We ran PBEsol on diffusion of the pair of substitutional Zn and a vacancy on Al sites along the Σ3 (112)[1-10] symmetric tilt grain boundary in L12 Al3Sc (remark: not checked against measurements) and found that its defect segregation energy with respect to bulk Al3Sc (negative = bound) is -0.25 eV.